Calculated properties

## a single Ni adatom on Au(111) under 3% of biaxial compression
r2SCAN+rVV10 results
remark: the adatom is metastable, as it's lower once it enters or rearranges the surface
d(ad–Au), shortest, most stable site: 2.48 Å
vertical adatom height in the most favourable adsorption site, referenced to the clean surface's outermost atom: 1.82 Å
net atomic charge from Bader analysis at the most stable site: 0.44 e
magnitude of the Hirshfeld atomic spin population N↑ − N↓ of the adatom at the minimum-energy site: 1.20 μB